Simulation summary

## ordered W0.75Mo0.25SO (space group Pm, no. 6)
MN15 results
calculated band gap: 2.63 eV

## cubic cadmium selenide (space group F-43m, no. 216), +3% biaxial strain in the (111) plane
MS2 results
calculated band gap: 0.71 eV
experiment: unstrained CdSe (zincblende, F-43m): band gap = 1.7 eV (300 K)

## Mg3NBi (space group Pm-3m)
DFT (PBEsol) results
calculated band gap: 0.64 eV

## Ag2AuCoO4 (space group Pm, no. 6), on the lattice of Na2AuCoO4
HSE06 hybrid DFT results
calculated band gap: 1.98 eV